Computed values

1. ordered Cd0.5Zn0.5S [Pmc21]: PET-OMat-S (machine-learned potential) formation energy -0.72 eV/atom
2. LaTiGe [P4/nmm]: HSE06 (remark: doubtful: it includes the strain energy of another functional's geometry) formation energy -0.72 eV/atom
3. RhPCl2 [P3m1]: PET-OMat-S+D3(BJ) (machine-learned potential) formation energy -0.93 eV/atom
4. NbTa3N5 [Cm]: r2SCAN formation energy -1.29 eV/atom
5. Al2S2Se [I41md]: PBEsol formation energy -0.98 eV/atom
6. KRb2As [P63/mmc]: PBEsol formation energy -0.30 eV/atom
7. Zr2BN [Cmcm]: PET-OMat-S (machine-learned potential) formation energy -1.28 eV/atom
8. γ-ZrH [P42/mmc]: PET-MAD-S 1.6 (machine-learned potential) formation energy -0.47 eV/atom